Calculated properties

Within r²SCAN, Ti₃TaC (space group C2/m, No. 12) is found to have a modulus of rigidity of 60.9 GPa, a Young's modulus of 162 GPa, a Poisson ratio of 0.33, a volumetric mass density of 7.39 g/cc, a modulus of hydrostatic compression of 161 GPa and a Ranganathan–Ostoja-Starzewski anisotropy index of 2.2.
Within r²SCAN, Ta₅Ru₄Rh (space group P4/mmm, No. 123) is found to have a modulus of rigidity of 85.8 GPa, a Young's modulus of 232 GPa, a Poisson ratio of 0.35, a volumetric mass density of 14.8 g/cc, a modulus of hydrostatic compression of 259 GPa and a Ranganathan–Ostoja-Starzewski anisotropy index of 0.24.
CaScMgPt₂ (space group I-4m2, No. 119) was studied in r²SCAN, where its modulus of rigidity equals 26.8 GPa, its Young's modulus equals 72.9 GPa, its Poisson ratio equals 0.36, its volumetric mass density equals 7.76 g/cc, its modulus of hydrostatic compression equals 84.7 GPa and its Ranganathan–Ostoja-Starzewski anisotropy index equals 0.67.
SnTeSe₄ (space group P2/m, No. 10) was studied in r²SCAN+rVV10, where its modulus of rigidity equals 16.0 GPa, its Young's modulus equals 40.6 GPa, its Poisson ratio equals 0.27, its volumetric mass density equals 5.71 g/cc, its modulus of hydrostatic compression equals 24.3 GPa and its Ranganathan–Ostoja-Starzewski anisotropy index equals 2.9.
Within r²SCAN, La₆Sn₃O₂ (space group I4/mmm, No. 139) is found to have a modulus of rigidity of 31.6 GPa, a Young's modulus of 81.0 GPa, a Poisson ratio of 0.28, a volumetric mass density of 6.30 g/cc, a modulus of hydrostatic compression of 61.9 GPa and a Ranganathan–Ostoja-Starzewski anisotropy index of 0.14.
LiY₃Si₂O₈F₂ (space group C2/c, No. 15) was studied in r²SCAN, where its modulus of rigidity equals 68.0 GPa, its Young's modulus equals 171 GPa, its Poisson ratio equals 0.26, its volumetric mass density equals 4.36 g/cc, its modulus of hydrostatic compression equals 116 GPa and its Ranganathan–Ostoja-Starzewski anisotropy index equals 0.11.
Within r²SCAN, SrZn2As2 (space group I4/mmm) is found to have a modulus of rigidity of 18.3 GPa, a Young's modulus of 49.6 GPa, a Poisson ratio of 0.35, a volumetric mass density of 5.62 g/cc, a modulus of hydrostatic compression of 56.5 GPa and a Ranganathan–Ostoja-Starzewski anisotropy index of 8.2.
Within r²SCAN, Nb₇Ru₆B₈ (space group P6/m, No. 175) is found to have a modulus of rigidity of 170 GPa, a Young's modulus of 427 GPa, a Poisson ratio of 0.26, a volumetric mass density of 9.08 g/cc, a modulus of hydrostatic compression of 291 GPa and a Ranganathan–Ostoja-Starzewski anisotropy index of 0.18.
Within r²SCAN, BaCaAu₂P₂ (space group P-3m1, No. 164) is found to have a modulus of rigidity of 39.4 GPa, a Young's modulus of 99.8 GPa, a Poisson ratio of 0.26, a volumetric mass density of 7.58 g/cc, a modulus of hydrostatic compression of 68.1 GPa and a Ranganathan–Ostoja-Starzewski anisotropy index of 0.52.
Within r²SCAN, ordered Ta₀.₅Nb₂.₅W₂ (space group P4/mmm, No. 123) is found to have a modulus of rigidity of 59.9 GPa, a Young's modulus of 165 GPa, a Poisson ratio of 0.38, a volumetric mass density of 13.5 g/cc, a modulus of hydrostatic compression of 228 GPa and a Ranganathan–Ostoja-Starzewski anisotropy index of 0.42.
BaTi₄(PO₄)₆ (space group R-3, No. 148) was studied in r²SCAN, where its modulus of rigidity equals 56.6 GPa, its Young's modulus equals 134 GPa, its Poisson ratio equals 0.18, its volumetric mass density equals 3.23 g/cc, its modulus of hydrostatic compression equals 63.6 GPa and its Ranganathan–Ostoja-Starzewski anisotropy index equals 0.68.
Within r²SCAN, La₂Mn₃Cu₉P₇ (space group P-6, No. 174) is found to have a modulus of rigidity of 58.6 GPa, a Young's modulus of 150 GPa, a Poisson ratio of 0.28, a volumetric mass density of 6.58 g/cc, a modulus of hydrostatic compression of 113 GPa and a Ranganathan–Ostoja-Starzewski anisotropy index of 0.04.
Within r²SCAN, Sc₂PdGe (space group P2₁/m, No. 11) is found to have a modulus of rigidity of 52.7 GPa, a Young's modulus of 135 GPa, a Poisson ratio of 0.28, a volumetric mass density of 5.83 g/cc, a modulus of hydrostatic compression of 100 GPa and a Ranganathan–Ostoja-Starzewski anisotropy index of 0.64.
Within r²SCAN, ZrNb4 (space group C2/m) is found to have a modulus of rigidity of 15.3 GPa, a Young's modulus of 44.4 GPa, a Poisson ratio of 0.45, a volumetric mass density of 8.13 g/cc, a modulus of hydrostatic compression of 148 GPa and a Ranganathan–Ostoja-Starzewski anisotropy index of 14.
Within r²SCAN, Sc₂Au₂Zn₃ (space group C2/m, No. 12) is found to have a modulus of rigidity of 42.1 GPa, a Young's modulus of 112 GPa, a Poisson ratio of 0.33, a volumetric mass density of 9.19 g/cc, a modulus of hydrostatic compression of 107 GPa and a Ranganathan–Ostoja-Starzewski anisotropy index of 0.47.
Within r²SCAN, Sc2MoNi9 (space group P4/mmm) is found to have a modulus of rigidity of 91.3 GPa, a Young's modulus of 235 GPa, a Poisson ratio of 0.29, a volumetric mass density of 8.17 g/cc, a modulus of hydrostatic compression of 186 GPa and a Ranganathan–Ostoja-Starzewski anisotropy index of 0.32.
Within r²SCAN, gallium orthovanadate (space group I-4, No. 82) is found to have a modulus of rigidity of 9.9 GPa, a Young's modulus of 22.0 GPa, a Poisson ratio of 0.11, a volumetric mass density of 2.63 g/cc, a modulus of hydrostatic compression of 8.0 GPa and a Ranganathan–Ostoja-Starzewski anisotropy index of 2.6.
Within r²SCAN, CuPt2S4 (space group P2/m) is found to have a modulus of rigidity of 44.2 GPa, a Young's modulus of 116 GPa, a Poisson ratio of 0.31, a volumetric mass density of 7.71 g/cc, a modulus of hydrostatic compression of 100 GPa and a Ranganathan–Ostoja-Starzewski anisotropy index of 0.29.
Within r²SCAN, BaSiN₂ (space group Cmce, No. 64) is found to have a modulus of rigidity of 40.6 GPa, a Young's modulus of 108 GPa, a Poisson ratio of 0.33, a volumetric mass density of 5.27 g/cc, a modulus of hydrostatic compression of 99.2 GPa and a Ranganathan–Ostoja-Starzewski anisotropy index of 2.1.
Within r²SCAN, Sr₂CuAg₂ (space group C2/m, No. 12) is found to have a modulus of rigidity of 16.4 GPa, a Young's modulus of 42.4 GPa, a Poisson ratio of 0.30, a volumetric mass density of 5.53 g/cc, a modulus of hydrostatic compression of 33.4 GPa and a Ranganathan–Ostoja-Starzewski anisotropy index of 0.29.
Within r²SCAN, Sc6SnP2S3 (space group C2/m) is found to have a modulus of rigidity of 57.3 GPa, a Young's modulus of 142 GPa, a Poisson ratio of 0.24, a volumetric mass density of 3.90 g/cc, a modulus of hydrostatic compression of 90.5 GPa and a Ranganathan–Ostoja-Starzewski anisotropy index of 0.50.
rock-salt terbium monoselenide was studied in r²SCAN, where its modulus of rigidity equals 35.3 GPa, its Young's modulus equals 93.5 GPa, its Poisson ratio equals 0.32, its volumetric mass density equals 8.25 g/cc, its modulus of hydrostatic compression equals 87.9 GPa and its Ranganathan–Ostoja-Starzewski anisotropy index equals 5.6.
ScInW₂O₈ (space group P-3m1, No. 164) was studied in r²SCAN+U, where its modulus of rigidity equals 19.2 GPa, its Young's modulus equals 49.3 GPa, its Poisson ratio equals 0.29, its volumetric mass density equals 5.05 g/cc, its modulus of hydrostatic compression equals 32.7 GPa and its Ranganathan–Ostoja-Starzewski anisotropy index equals 1.0.
KTlPb₂Cl₆ (space group R3, No. 146) was studied in r²SCAN+rVV10, where its modulus of rigidity equals 3.8 GPa, its Young's modulus equals 10.6 GPa, its Poisson ratio equals 0.40, its volumetric mass density equals 4.51 g/cc, its modulus of hydrostatic compression equals 11.7 GPa and its Ranganathan–Ostoja-Starzewski anisotropy index equals 5.5.
BaSiAs₂ (space group I-42d, No. 122) was studied in r²SCAN+rVV10, where its modulus of rigidity equals 27.3 GPa, its Young's modulus equals 69.6 GPa, its Poisson ratio equals 0.27, its volumetric mass density equals 4.90 g/cc, its modulus of hydrostatic compression equals 47.3 GPa and its Ranganathan–Ostoja-Starzewski anisotropy index equals 0.45.
mu-Nb₆Ni₇ was studied in r²SCAN, where its modulus of rigidity equals 103 GPa, its Young's modulus equals 265 GPa, its Poisson ratio equals 0.29, its volumetric mass density equals 9.02 g/cc, its modulus of hydrostatic compression equals 211 GPa and its Ranganathan–Ostoja-Starzewski anisotropy index equals 0.10.
Sr2MgPt3Zn4 (space group P-4m2) was studied in r²SCAN, where its modulus of rigidity equals 23.8 GPa, its Young's modulus equals 65.1 GPa, its Poisson ratio equals 0.37, its volumetric mass density equals 8.67 g/cc, its modulus of hydrostatic compression equals 80.2 GPa and its Ranganathan–Ostoja-Starzewski anisotropy index equals 0.50.
Ba₄OI₆ (space group P6₃mc, No. 186) was studied in r²SCAN+rVV10, where its modulus of rigidity equals 11.5 GPa, its Young's modulus equals 30.1 GPa, its Poisson ratio equals 0.31, its volumetric mass density equals 5.10 g/cc, its modulus of hydrostatic compression equals 25.8 GPa and its Ranganathan–Ostoja-Starzewski anisotropy index equals 0.06.
NbCu (space group Cmcm, No. 63) was studied in r²SCAN, where its modulus of rigidity equals 49.8 GPa, its Young's modulus equals 136 GPa, its Poisson ratio equals 0.37, its volumetric mass density equals 8.77 g/cc, its modulus of hydrostatic compression equals 173 GPa and its Ranganathan–Ostoja-Starzewski anisotropy index equals 2.0.
Ta₂Te₃ (space group P2₁/m, No. 11) was studied in r²SCAN+rVV10, where its modulus of rigidity equals 25.7 GPa, its Young's modulus equals 63.0 GPa, its Poisson ratio equals 0.23, its volumetric mass density equals 9.42 g/cc, its modulus of hydrostatic compression equals 28.2 GPa and its Ranganathan–Ostoja-Starzewski anisotropy index equals 4.6.
CaPd₁₂Bi₃ (space group P4/mmm, No. 123) was studied in r²SCAN, where its modulus of rigidity equals 43.8 GPa, its Young's modulus equals 118 GPa, its Poisson ratio equals 0.35, its volumetric mass density equals 11.7 g/cc, its modulus of hydrostatic compression equals 133 GPa and its Ranganathan–Ostoja-Starzewski anisotropy index equals 0.19.
Sc₂Ru₃Ga (space group R-3m, No. 166) was studied in r²SCAN, where its modulus of rigidity equals 53.1 GPa, its Young's modulus equals 144 GPa, its Poisson ratio equals 0.36, its volumetric mass density equals 7.81 g/cc, its modulus of hydrostatic compression equals 166 GPa and its Ranganathan–Ostoja-Starzewski anisotropy index equals 0.89.